Computed values

r²SCAN+rVV10 run on InAs(111)B-2×2 free of foreign adsorbates, reaction Sb(CH3)3(g) → Sb(CH3)2* + CH3* (dissociative adsorption) at two atoms of one trimer (bare As and bare As), 1.92 nm² supercell finished: TS distance between the Sb and As atoms that become bonded = 3.84 Å, TS distance between the C and As atoms that become bonded = 2.90 Å, transition-state interatomic distance of the Sb–C bond broken in the reaction = 3.70 Å, lower bound on the imaginary vibrational wavenumber of the transition state = 69 cm^-1